First-principles data

DFT (PBEsol) gives aluminum diffusing through bulk iridium (remark: the same calculation in r2SCAN missed its lab check) an Al_Ir–V_Ir pair migration barrier of 2.60 eV.

r2SCAN meta-GGA predicts that an O atom (bonded to 2 In and 1 Zn; 3.83 Å from the defect) at interstitial H (charge -1; as H on metal; nearest metals In at 1.8 Å, Zn at 2.7 Å, In at 2.8 Å, Zn at 2.9 Å and Zn at 2.9 Å) in amorphous In-Zn oxide (In:Zn = 1:5) (remark: such values missed their lab check; a learned potential made the glass; usually not the lowest form at this charge; includes a lasting rearrangement of the glass) has a NQCC C_Q for ¹⁷O of 4.66 MHz and a quadrupole asymmetry parameter η of 0.55.

HSE06 hybrid DFT gives Zn_i migration in cubic MgO in Fm-3m, No. 225 (path: the lowest for long-range travel, charge 0) (remark: not checked against measurements) a lowest principal value of the elastic dipole difference, saddle point minus orientation-averaged ground state (positive = expansive) of -5.0 eV, an intermediate principal component of the activation elastic dipole, saddle point minus orientation-averaged ground state (positive if it expands the crystal) of 0.3 eV and a largest principal value of the saddle-point elastic dipole tensor relative to the orientationally averaged ground-state dipole tensor (positive for lattice expansion) of 15.5 eV.

one-shot HSE06 on r2SCAN+rVV10 orbitals and geometries predicts that a free-standing (112) slab of tetragonal (P42/nmc) Hf0.5Zr0.5O2 with 8 cation layers (indexed on a 3.6 × 3.6 × 5.2 Å cell, Hf and Zr in alternate planes, with 1 × (O replaced by 2 F) on each face per 37 Å² cell) (remark: not checked against measurements; it may have no barrier to the lower form; only metastable) has a surface energy γ (mean of both faces, relative to the crystal and free HF and H2O at 0 K) of 0.20 J m-2 and a relative energy ΔE with the bulk m-phase (P21/c) and isolated HF and H2O at 0 K as reference states of 183.8 meV per cation.

RPBE//rev-vdW-DF2 gives Al(CH3)2Cl* → Al(CH3)2* + Cl* on Al/Ni-terminated NiAl(110) with 3.7 (Cp) per nm² already adsorbed (1.64 nm² cell) (remark: only an estimate, as no saddle converged) an activation energy (E_a) relative to the adsorbed reactant state of 0.70 eV and an E_TS relative to the gas-phase reactant of 0.77 eV.

r2SCAN meta-GGA gives Na migration by the vacancy mechanism in V2AlC in P63/mmc (on Al's site, paired with a vacancy of Al) (remark: this method missed its lab check) a diffusion activation energy at constant vacancy concentration of 0.92 eV.

rev-vdW-DF2 predicts that SiH3 adsorbed on Ta-precovered (17.7 nm⁻²) Si-terminated TaSi2(10-12) (1.53 nm² cell) (remark: an adsorbed state may be short-lived; the layer has a lower arrangement that the search missed) has a net atoms-in-molecules (AIM) charge of the adsorbate of -0.77 e, a change in work function due to adsorption of 0.06 eV and a highest harmonic vibrational frequency of the adsorbate of 2113 cm^-1.

r2SCAN molecular dynamics gives the recoil ejection of Sr from the surface of bare tetragonal SrTiO3(001), SrO-ended (kick along the outward normal to the Sr atom, which has 8 Sr-O bonds to the surface and lies 0.19 Å below the highest atom, 1.21 nm² cell at 0 K, one trajectory after a recoil of 11.77 eV) an atomic-sphere magnetic moment of the Sr at t = 10.14 fs of 0.00 μB, an atomic-sphere magnetic moment of the Sr at t = 21.35 fs of 0.00 μB, an atomic-sphere magnetic moment of the Sr at t = 33.5 fs of 0.00 μB, an atomic-sphere magnetic moment of the Sr at t = 44.71 fs of 0.00 μB, an atomic-sphere magnetic moment of the Sr at t = 60.47 fs of 0.00 μB and an atomic-sphere magnetic moment of the Sr at t = 78.47 fs of 0.00 μB.

DFT (PBEsol) gives Ti at the Rh/β-Si3N4 coincidence phase boundary, (111) plane of Rh against (0001) plane of β-Si3N4 (one solute atom per 1.56 nm², matched at 25:3 surface cells, rotated by 30°, Si3N4 strained by 2% and 2%) (remark: the same calculation in r2SCAN missed its lab check; an idealized interface, with no sites tried inside the Si3N4; the fracture surfaces are metastable; includes a transfer of charge that parted faces wouldn't have) a free-surface minus interface segregation energy per solute atom (Rice-Wang, negative = embrittling), with the solute on the Si3N4 fracture surface of 1.93 eV.

HSE06 hybrid DFT gives Se_Si–Se_Si in c-Si (charge +1, spin 1/2, about D3d symmetry, nucleus: Si with 4 Si at 2.35 to 2.36 Å, 5.86 Å from the atom with the most spin, mean of 12 alike) (remark: probably depends on the cell's size; sensitive to the k-mesh; the isotropic part lacks core polarization) a ²⁹Si isotropic hyperfine coupling constant of -10.3 MHz and an anisotropic ²⁹Si hyperfine constant b (A∥ = a + 2b) of -0.36 MHz.

r2SCAN meta-GGA predicts that Si substituting for Ta at the (11-21) twin boundary in WC-type TaN (one solute atom per 0.66 nm²) (remark: not checked against measurements) has a solute binding energy at the most stable site relative to a substitutional site in bulk TaN, negative if bound of -2.87 eV.

DFT (PBEsol) predicts that the band of the antisymmetric Mo-F stretch of F bonded to Mo (mixed with the bend of OH bonded to two Al; the higher in wavenumber of 2 such; 2 modes per cell) at the reacting site after the step O-H* + MoF6 → O-MoF5* + HF on hydroxylated α-Al2O3(0001), with 15.3 bridging OH per nm² (1.4 nm² cell) (remark: not checked against measurements; the product may have lower forms; less sure, as it couples to atoms that were held) has an infrared intensity per cell for polarization perpendicular to the surface of 5.9 km/mol.

rev-vdW-DF2//r2SCAN+rVV10 gives the removal of one surface atom as Ag(g) on initially bare Ag(100), after adsorbing 12.0 F per nm² (1.33 nm² cell) (remark: not checked against measurements; a rebuilt layer, which a real surface needn't reach; an upper bound) an energy cost of removal at the easiest site found, with any ligands abstracted from the surface of 3.25 eV.

LAK on r2SCAN geometries predicts that a Zn atom (bonded to 4 O; 3.65 Å from the defect) at interstitial H (charge -1; as a hydroxyl; nearest metals Zn at 2.4 Å, Zn at 2.4 Å, Zn at 2.4 Å, Zn at 2.7 Å and Ga at 2.9 Å) in gallium zinc oxide (amorphous, 1 Ga per 2 Zn) (remark: such values missed their lab check; a learned potential made the glass; it may ionize in a larger cell; metals trap two of the electrons, and in HSE06 such forms are almost never as stable as charge +1; includes a lasting rearrangement of the glass) has a ⁶⁷Zn NMR quadrupolar coupling parameter C_Q of 30.4 MHz.

harmonic transition-state theory on r2SCAN+rVV10//rev-vdW-DF2 predicts that the surface step MoI4* + H* → MoI3* + HI* on the Mo/Si-terminated (110) surface of tetragonal MoSi2 (remark: the same calculation in rev-vdW-DF2 missed its lab check on barriers; no saddle, and the path may rise further) has a lg(k_f/s⁻¹) at 200 °C, site-normalised, unit coverages of -5.0, a lg(k_f/s⁻¹) at 300 °C, site-normalised, unit coverages of -1.6, a lg(k_f/s⁻¹) at 400 °C, site-normalised, unit coverages of 0.7 and a log10 of the reverse rate constant in s⁻¹ at 300 °C, per site at unit coverages of 13.1.

PBEsol on HSE06 geometries predicts that P_Si–Vac_Si in hafnon (HfSiO4) (charge 0, spin 1/2, about C1 symmetry, nucleus: Si with 4 O at 1.62 to 1.63 Å, 2.9 Å from the atom with the most spin) has an integrated spin magnetization in the atom's Voronoi volume of 0.000 electrons.

r2SCAN meta-GGA gives C on Si's site with added H near the interface of nitrided SiO2 on 4H-SiC(11-20) (0.9 Å into the 4H-SiC from interface 1) (remark: one site in one model; not checked against measurements) an energy to release H into an interstitial site 6.8 Å into 4H-SiC, Fermi level at the 4H-SiC conduction-band minimum of 2.35 eV.

r2SCAN meta-GGA predicts that a vacancy of O next to a vacancy of O in rhombohedral LaAlO3 in R-3c (charge +2) (remark: such values missed their lab check) has an initial-state O 1s core-level shift (CLS) in binding energy vs. pristine bulk, mean over 2 atoms 3.9 Å from the defect centre of 0.44 eV.

PBEsol at r2SCAN's lattice predicts that Ga_Si–C_i in 4H-SiC (4H polytype, charge 0, Cs symmetry, local vibrational mode: the only one, mainly a stretch of C-C) has a harmonic frequency ω of 1749 cm^-1.

RPBE//r2SCAN+rVV10 predicts that the ligand transfer F* + CCl4 → Cl* + CFCl3, which hands Cl to a top Si atom (originally bonded to 3 O and 1 F) on low-cristobalite SiO2(101) with 4.9 F per nm² (1.63 nm² cell) (remark: not checked against measurements) has an initial-state adsorption energy E_ads (negative values indicate binding) of 0.26 eV, an overall reaction energy, separated reactants to separated products of 0.30 eV, an energy of the adsorbed products relative to the separated reactants, before desorption of 0.53 eV and a product desorption energy of -0.23 eV.

DD-r2SCAN predicts that Ba_Hf–C_O in monoclinic HfO2 in P21/c, No. 14 (in its lowest form at each charge) (remark: not checked against measurements) has a V_rel (q = +2, E_F = VBM) of 16.8 Å³, a charge-state +2 relaxation volume, Fermi level pinned to the conduction band edge of 19.3 Å³, a slope of defect formation energy vs. (001) biaxial tensile strain, charge state +2, Fermi level at VBM of -242 meV/% and a formation energy change per unit tensile strain under [100] uniaxial stress, q = +2, E_F at the valence band maximum of -23 meV/%.

harmonic transition-state theory on RPBE//rev-vdW-DF2 gives the bond-breaking step (CH3)3CNH2* → CH3C(CH2)(CH3)NH2* + hydrogen adatom on ruthenium (0001) with a preadsorbed CH2CHCH2 density of 2.9 nm⁻² (1.02 nm² cell) (remark: may be too fast, as any rise to the separated fragments isn't counted; the reactant is unbound in this method, so this means little) a log10(k_1/s⁻¹), forward step, T = 200 °C of 2.1, a log10(k_1/s⁻¹), forward step, T = 300 °C of 3.8 and a log10(k_1/s⁻¹), forward step, T = 400 °C of 5.1.

LAK on r2SCAN geometries predicts that an In atom (neighbours O at 2.16, 2.16, 2.17, 2.20 and 2.22 Å; H at 1.85 Å; nearest metal Zn at 3.08 Å; 1.85 Å from the defect) at interstitial H (charge -1; as H on metal; nearest metals In at 1.9 Å, In at 1.9 Å, In at 3.1 Å, In at 3.3 Å and Zn at 3.4 Å) in indium zinc oxide (amorphous, 5 In per 1 Zn) (remark: such values missed their lab check, which had only other elements; a learned potential made the glass; usually not the lowest form at this charge; the sign means little, as η is near 1) has a ¹¹⁵In NMR quadrupolar coupling parameter C_Q of -117 MHz and a quadrupole asymmetry parameter η of 0.94.

r2SCAN meta-GGA predicts that a Zn atom (bonded to 4 O; 3.48 Å from the defect) at an O vacancy with one H 2.2 Å away (charge -1; as H on metal; the missing O was bonded to 2 In and 1 Zn; the metals nearest to the vacant site are In at 1.6 Å, In at 1.8 Å, Zn at 2.3 Å, In at 3.2 Å and In at 3.3 Å) in amorphous In-Zn oxide (In:Zn = 1:1) (remark: not checked against measurements; a learned potential made the glass; the structure isn't a minimum in HSE06; it may ionize in a larger cell; metals trap two of the electrons, and in HSE06 such forms are almost never as stable as charge +1; without the cell's charged background, about 0.2 eV higher per unit of positive charge; with the core hole its sign may differ) has a Zn 1s binding energy shift without final-state effects, relative to the Zn average in the defect-free film of -0.03 eV and an initial-state contribution to the Zn 1s binding energy shift, referenced to the same atom with no defect present of -0.20 eV.